Calculated properties

PbVAsO6 [P312], neutral V interstitial, 27-atom cell by DFT (PBEsol) -> net spin magnetisation per cell 5 μB, largest local magnetic moment (spin contribution) 1.537 μB
kesterite Cu2ZnGeS4 [I-4], P substituting for Zn, 1 in 5 by DFT (PBEsol) -> net spin magnetisation per cell 1 μB, largest local magnetic moment (spin contribution) 0.231 μB
copper (Cu), Mo_Cu, substituted fraction x = 1/27 by WC (remark: doubtful) -> net spin magnetisation per cell 0.825 μB
Sc4Al3N7 [Cm], neutral Vac_Al (site 3 of 3), calculated in a cell of 42 atoms by r²SCAN+rVV10 (remark: doubtful: the moment doesn't fit the electron count, so bands are partly filled on this k-mesh) -> net spin magnetisation per cell 1.518 μB, largest local magnetic moment (spin contribution) 0.378 μB
Ba2ZrSnO6 [Fm-3m], P_O, substituted fraction x = 1/24 by DFT (r2SCAN) -> net spin magnetisation per cell 1 μB, largest local magnetic moment (spin contribution) 0.411 μB
HfW2O8 [P-3m1], Ta substituting for W, 1 in 6 by r²SCAN+D3(BJ)-ATM -> net spin magnetisation per cell 1 μB, largest local magnetic moment (spin contribution) 0.587 μB
β-YPS, Re_Si, substituted fraction x = 1/6 by DFT (PBEsol) -> net spin magnetisation per cell 1 μB, largest local magnetic moment (spin contribution) 0.477 μB
ordered In0.5Ga0.5Se [Pmma], Hg_In, substituted fraction x = 1/8 by r²SCAN+D3(BJ) (remark: doubtful: the moment doesn't fit the electron count, so bands are partly filled on this k-mesh) -> net spin magnetisation per cell 0.556 μB, largest local magnetic moment (spin contribution) 0.041 μB
double perovskite LiLa2RuO6, neutral Li_La, calculated in a cell of 40 atoms by r²SCAN+D3(BJ) (remark: not the ground state) -> net spin magnetisation per cell 10 μB, largest local magnetic moment (spin contribution) 1.621 μB
La2ScTaO7 [Imma], Sn_Sc, substituted fraction x = 1/4 by DFT (r2SCAN) -> net spin magnetisation per cell 1 μB, largest local magnetic moment (spin contribution) 0.114 μB
barium hexafluoridorhodate(IV) (BaRhF6) [R-3m], O_F, with 5.56% oxygen by hybrid DFT (HSE06) (remark: doubtful) -> net spin magnetisation per cell 0.000 μB, largest local magnetic moment (spin contribution) 0.792 μB
K4ZnSb2 [R-3m], Ga_Zn, substituted fraction x = 1/4 by DFT (PBEsol) -> net spin magnetisation per cell 0.926 μB, largest local magnetic moment (spin contribution) 0.074 μB